formula; space group; functional; remark; mixing energy relative to FePd3 and FePt3 in the Pm-3m structure [meV per atom]
Fe2Pd3Pt3; No. 69; GAM; not the ground state; 2.015